* an intermediate of the gas-phase insertion HfCl4 + SiHCl → Hf(SiHCl2)Cl3, singlet, with both the old and the new bonds, off the path: ωB97X-D3(BJ) Hf-Cl distance (bond that the reaction breaks) 2.62 Å, Hf-Cl Mayer bond order (bond that the reaction breaks) 0.44, Hf-Si distance (bond that the reaction forms) 2.99 Å, Hf-Si Mayer bond order (bond that the reaction forms) 0.21, Si-Cl distance (bond that the reaction forms) 2.23 Å, Si-Cl Mayer bond order (bond that the reaction forms) 0.83